Computed values

La4Cu6MnS10 in P-1
functional: vdW-DF2
net magnetization: 0.24 μ_B/atom

kamiokite (Fe2Mo3O8)
functional: HSE06
remark: in its own antiferromagnetic order
net magnetization: 0.00 μ_B/atom